Computed values

- orthorhombic CuNa2H3 (Cmce, no. 64), substitutional samarium on the sodium site, 8f lattice site located at 0, 0.05, 0.15: r2SCAN with HSE06 band edges zero-phonon transition energy for electron capture by the q = +2 defect 1.86 eV, reorganisation energy λ for electron capture by a centre of charge +2 0.71 eV, ⟨ħω⟩ (e⁻ capture, initial q = +2) 52 meV, classical electron capture barrier ΔEb (initial charge +2) 0.47 eV, PL peak position for radiative electron capture by the +2 charge state 1.15 eV, emission linewidth at 300 K for electron capture by the +2 charge state 0.52 eV
- orthorhombic VCu2RbS4 (Ama2, no. 40), substitutional silicon on the vanadium site: HSE acceptor level (0/-) above Ev 0.52 eV, acceptor level (0/-) below Ec 1.63 eV
- orthorhombic PrLiGe2 (Pnma, no. 62), (102) surface, Pr termination above Pr and Li: r²SCAN workfunction 2.48 eV
- Mg2In2Se5 (P-3m1), In on Mg's site: DD-RSH-CAM donor level (+/0) above Ev 1.86 eV, donor level (+/0) below Ec 0.01 eV
- wurtzite BeO (P63mc), vacancy of Be next to interstitial H: PBE0 donor level (+/0) above Ev 1.26 eV, acceptor level (0/-) above Ev 1.95 eV, transition level (-/3-) above Ev 8.26 eV
- triclinic BaSb2F12 (P-1, no. 2), substitutional sulfur on the fluorine site, most favourable growth environment for this defect, position 2i, (x, y, z) = (0.24, 0.4, 0.55): r2SCAN+rVV10 with HSE06 band edges (remark: further charges may be stable) defect formation energy at the valence band maximum (q = +3) -6.15 eV, defect formation energy at the valence band maximum (q = +2) -4.06 eV, defect formation energy at the valence band maximum (q = +1) -1.93 eV, defect formation energy at the valence band maximum (q = 0) 1.92 eV, defect formation energy at the valence band maximum (q = -1) 7.71 eV
- AlZr3C2 MAX phase, (10-10) surface, a half layer of ZrAl termination above ZrC: r²SCAN Δz of surface Zr (positive away from the slab center) -0.22 Å, Δz of surface Al (positive away from the slab center) -1.38 Å
- monoclinic CuSi2P3 (Cc, no. 9), substitutional arsenic on the silicon site, 4a site at (0.48, 0.08, 0.5): HSE donor level (+/0) above Ev 0.84 eV, donor level (+/0) below Ec 0.14 eV
- monoclinic Sr6SeS5 (C2/m, no. 12), substitutional chlorine on the sulfur site, Wyckoff position 4g (0, 0.33, 0): r2SCAN+rVV10 with HSE06 band edges donor level (+/0) above Ev 3.30 eV, donor level (+/0) below Ec 0.05 eV
- TeSe2 (R-3m), O on Se's site, in the growth that favours it most: r2SCAN+rVV10 with HSE06 band edges formation energy (EF = Eg/2) 0.73 eV
- monoclinic TiCu2Te3 (C2/m, no. 12), vacancy on the copper sublattice, most favourable growth environment for this defect, position 4i, (x, y, z) = (0.29, 0, 0.57): r2SCAN with HSE06 band edges formation energy (EF = Eg/2) -0.02 eV
- tetragonal TaNdNaKO5 (P4/nmm, no. 129), substitutional tungsten on the tantalum site: r2SCAN with HSE06 band edges number of unpaired electrons (q = +1) 0.00, number of unpaired electrons (q = 0) 1
- SrLaAgSe2S (Cmcm), Se vacancy: r2SCAN+rVV10 with HSE06 band edges (remark: further charges may be stable) emission linewidth at 300 K for electron capture by the +2 charge state 0.44 eV
- trigonal Ru2PtBa6O12Cl2 (P-3m1, no. 164), (0001) surface, Cl termination above Ba, from the bulk band edges: HSE E_vac − E_VBM 5.36 eV
- triclinic Al12Co7 (P-1, no. 2), (100) surface, Co termination above 2 Al: r²SCAN Δz of surface Co (positive away from the slab center) -0.08 Å
- monoclinic In3BiS4 (Cc, no. 9), sulfur on the bismuth site, growth conditions giving the lowest defect formation energy: r2SCAN+rVV10 with HSE06 band edges defect formation energy at the valence band maximum (q = +1) 0.18 eV, defect formation energy at the valence band maximum (q = -1) 2.14 eV
- marcasite-type RuSb2, substitutional arsenic on the antimony site, growth conditions giving the lowest defect formation energy: r2SCAN with HSE06 band edges defect formation energy at the valence band maximum (q = +2) 0.63 eV, defect formation energy at the valence band maximum (q = 0) 0.27 eV
- orthorhombic In2Mg5 (Ibam, no. 72), neutral vacancy on the magnesium sublattice, Wyckoff position 4a at (0, 0, 0.25), Mg-rich limit: r²SCAN unrelaxed defect formation energy 0.78 eV
- orthorhombic CoMgBO4 (Pnma, no. 62): r²SCAN B–O nearest-neighbor distance 1.46 Å, Co–O nearest-neighbor distance 1.88 Å, Mg–O nearest-neighbor distance 2.02 Å
- orthorhombic SbP2O6 (Cmcm, no. 63), (100) surface, a half layer of Sb termination above 2 O: r²SCAN tensile surface stress τ averaged over in-plane directions 0.8 N/m
- orthorhombic TiLu2O5 (Pnma, no. 62), (210) surface, 4 O termination above O, from the bulk band edges: HSE electron affinity χ 2.29 eV
- monoclinic RhSbP (P21/c, no. 14), (100) surface, Sb termination above Rh, from the bulk band edges: HSE E_vac − E_VBM 5.00 eV
- rock-salt YN (Fm-3m), Mg on Y's site, in the growth that favours it most: r2SCAN with HSE06 band edges formation energy (EF = Eg/2) 1.58 eV
- A15 Nb3Sb, (110) surface, a half layer of Sb termination above Nb: r²SCAN workfunction 4.31 eV
- rutile TiO2 (P42/mnm), vacancy of Ti next to interstitial H: HSE (remark: sensitive to the host's soft mode; the host may rearrange around v_Ti–H_i(+1)) M_tot (q = +1) 2 μ_B
- tetragonal Rh2KP2 (I4/mmm, no. 139), (101) surface, P termination above Rh: r²SCAN workfunction 4.40 eV
- alpha-quartz GeO2, complex of a vacancy on the oxygen sublattice and substitutional yttrium on the germanium site: PBE0 (remark: the host may rearrange around Y_Ge–v_O(-1); Y_Ge can rearrange into a lower defect) pair binding energy for Y_Ge (q = -1) + V_O (q = 0) → (Y_Ge-V_O) (q = -1) (isolated defects minus complex) 0.36 eV
- triclinic InMnF3 (P-1, no. 2), (001) surface, In termination above F: r2SCAN+U+rVV10 surface formation energy 0.24 J m⁻²
- monoclinic ScO2 (C2/m, no. 12), vacancy on the oxygen sublattice, 4i site at (0.4, 0, 0.55), in equilibrium with the host's decomposition products: r2SCAN with HSE06 band edges (remark: further charges may be stable) formation energy (EF = Eg/2) 0.72 eV
- CaIrO4 (P21), Ca and Ir on each other's sites, charge: 0: r²SCAN energy required to interchange two atoms on nearby lattice sites 3.56 eV
- beta-Ga2O3 (C2/m), N on O's site next to Zn on Ga's site: HSE (remark: N_O–Zn_Ga(+6) is lower with its parts further apart; N_O–Zn_Ga(+6) may not be converged) pair binding energy for N_O (q = +4) + Zn_Ga (q = +1) + h⁺ → (N_O-Zn_Ga) (q = +6) (isolated defects minus complex) 1.28 eV
- cubic ordered Mg0.25Cd0.75O (P-43m, no. 215), (210) surface, Cd (out of MgCd) termination above O, a half layer of Cd and O, from the bulk band edges: HSE E_vac − E_VBM 6.04 eV